GGA-PBEsol run on monoclinic HfTiV2O8 [P2], at 3 GPa finished: net magnetic moment = 0.17 μB/atom
r2SCAN meta-GGA run on YNiFeO4 [P-1] finished: net magnetic moment = 0.00 μB/atom
GGA-PBE run on orthorhombic Ir3Co [Cmmm] finished: net magnetic moment = 0.00 μB/atom
GGA-PBEsol run on MnP-type FeP [Pnma], +1% biaxial strain in the (010) plane finished: net magnetic moment = 0.00 μB/atom
AM05 run on hexagonal FeSb [P63/mmc] finished: net magnetic moment = 0.64 μB/atom
PBE+U run on monoclinic V2Mn2O5F7 [C2] finished: net magnetic moment = 0.44 μB/atom
GGA-PBEsol run on PdNi2 [Immm], spins alternating (110) planes finished: net magnetic moment = 0.00 μB/atom
DFT-LDA run on orthorhombic CoNiCu2 [Imm2], +1.5% uniaxial strain along [001] finished: net magnetic moment = 0.52 μB/atom
GGA-PBEsol run on InMnO3 [P63/mmc] finished: net magnetic moment = 0.78 μB/atom
GGA-PBEsol run on orthorhombic Fe2Co [Fmmm], -1.5% biaxial strain in the (010) plane finished: net magnetic moment = 2.20 μB/atom
DFT-LDA run on Mn2AlB2 MAB phase finished: net magnetic moment = 0.04 μB/atom
GGA-PBE run on rhombohedral Co7Zn3Ga4 [R3] finished: net magnetic moment = 0.46 μB/atom
GGA-PBEsol run on cubic PdPtMn2 [F-43m] (remark: not the ground state) finished: net magnetic moment = 1.90 μB/atom
GGA-PBE run on rhombohedral MnZrO3 [R3c], -3% biaxial strain in the (0001) plane, other dimensions held finished: net magnetic moment = 0.00 μB/atom
revTPSS run on NbCrN2 [P4/mmm], on the lattice of NbVN2 finished: net magnetic moment = 0.56 μB/atom
GGA-PBE run on orthorhombic La5Co2Al2Sn [Cmcm] finished: net magnetic moment = 0.00 μB/atom